DFT results

NbNa2KS4 [#114] / r²SCAN+rVV10 / E_f: -1.4 eV per atom
Ru4Pb3CaO14 [#166] / r2SCAN meta-GGA / calculated band gap: 0.0 eV
Hf6Sc5N12 [#12] / r2SCAN meta-GGA / shear modulus: 164 GPa / E: 395 GPa
Nb3TiSe2 [#12] / r2SCAN meta-GGA / volumetric mass density: 7.23 g/cm3 / energy above the lowest-energy combination of other phases: -6 meV atom⁻¹ / cohesive energy per atom: 5.59 eV per atom / D(E_F): 0.59 per eV per atom
double perovskite tricalcium tungstate, (001) face / r2SCAN meta-GGA (remark: from the mean of two faces 1.0 eV apart; about 1.6 eV less on a face of like energy) / IE (semilocal DFT): 5.81 eV / semi-local DFT electron affinity (EA): 2.18 eV
Dy16O25 [#1], (-131) face / r2SCAN meta-GGA / surface energy γ: 1.1 J m⁻²
HfCu4Si2 [P42/mnm] / r2SCAN meta-GGA / volumetric mass density: 8.74 g/cm3 / energy above the lowest-energy combination of other phases: -14 meV atom⁻¹ / cohesive energy per atom: 4.80 eV per atom / D(E_F): 0.32 per eV per atom
SrRb2XeO6 [#225] / r2SCAN meta-GGA / compression modulus: 76 GPa